We ran DFT (PBEsol) on SnPb (I-4m2) and found that its density of states within about 0.4 eV of the Fermi level is 0.541 states/eV per atom and its energy of mixing from Sn and Pb in the I41/amd structure is 24.38 meV/atom.
We ran hybrid DFT (HSE06) on the (11-20) N<sub>3</sub>Nb<sub>2</sub>Ti surface (P-6m2) (4.4 Å thick layer) and found that its work function is 3.8 eV.
We ran r2SCAN+D3(BJ) on neutral V<sub>Se</sub> (next to 6 Sr) in Bi<sub>2</sub>Se<sub>6</sub>Sr<sub>3</sub> (R-3m) (periodic cell with 33 atoms) and found that its mean outward shift of the defect site's first shell of neighbours is -0.003 Å and its largest shift of a host atom is 0.034 Å.
We ran r2SCAN-L on Ge<sub>Ti</sub> in 1T-Te<sub>2</sub>Ti (11.1% Ge doping) and found that its density of states within about 0.4 eV of the Fermi level is 0.452 states/eV per atom.
We ran r2SCAN+SOC on neutral In<sub>Cu</sub> in CuInPdTi (F-43m) (32-atom cell, chemical potentials of the pure elements) (remark: doubtful: it includes the strain energy of another functional's geometry) and found that its defect formation energy is 0.7 eV.
We ran DFT-LDA on Sn<sub>Ga</sub> in GaLaPd<sub>4</sub> (Cmmm) (25% Sn doping) and found that its density of states within about 0.4 eV of the Fermi level is 0.392 states/eV per atom.
When neutral As<sub>Sb</sub> in ordered InP<sub>0.25</sub>As<sub>0.5</sub>Sb<sub>0.25</sub> (P-42m) (32-atom cell, chemical potentials of the pure elements) is calculated with SOGGA (remark: doubtful: it includes the strain energy of another functional's geometry), the defect formation energy is -0.3 eV.
When the (100) AsOY surface (Imm2) (3.9 Å thick layer) is calculated with SG4 (remark: doubtful: it includes the strain energy of another functional's geometry), the surface energy is 0.7 J/m².